First-principles data

r²SCAN gives RhSrSi2 in P21/m a states at the Fermi level per eV per atom of its element (Sr 4d) of 0.30, a states at the Fermi level per eV per atom of its element (Rh 4d) of 0.41 and a states at the Fermi level per eV per atom of its element (Si 3p) of 0.26.

r2SCAN+rVV10 predicts that Cs4Th3PuS8 in R-3m has a net magnetic moment of 0.00 μB per atom.